Simulation summary

Task: estimate the PBEsol result for the band of the symmetric C-H stretch of CH3 bonded to Si (3 modes per cell) at the reacting site before the step O-SiMe3* + SiH(NMe2)3 → O-SiH(NMe2)2* + SiMe3(NMe2) (earlier: SiMe3(NMe2) binds at O-H and loses NMe2 as HNMe2) on α-cristobalite SiO2(101) surface with 4.9 single silanol groups per nm² (1.6 nm² per periodic cell).
Answer: mean length of the stretching bonds 1.104 Å